First-principles data

HSE run on tetragonal Au3Pd (space group I4/mmm) finished: Debye temperature from elastic constants = 176.9 K
HSE run on MoB4 (space group Immm) finished: Debye temperature from elastic constants = 1118 K
GGA-PBEsol run on monoclinic La3Au2Si4 (space group C2/m) finished: Debye temperature from elastic constants = 324.2 K
HSE run on tetragonal Sc2ZrIn (space group P4/mmm) finished: Debye temperature from elastic constants = 343.1 K
GGA-PBEsol run on CoPdB2 (space group Pmc21) finished: Debye temperature from elastic constants = 520.5 K
GGA-PBEsol run on orthorhombic BiInO3 (space group Pnma) finished: Debye temperature from elastic constants = 348.1 K
GGA-PBEsol run on triclinic La4Ga3FeO12 (space group P-1) finished: Debye temperature from elastic constants = 487.9 K
DFT-LDA run on NiAs-type NbS, relaxed from the NiAs structure type finished: Debye temperature from elastic constants = 543.5 K